Calculated properties

crystal; space group; system; functional; calculated smallest direct gap [eV]
Ga2AlP3; I-4m2, no. 119; +1.5% biaxial strain in the (001) plane; DFT (r2SCAN); 1.866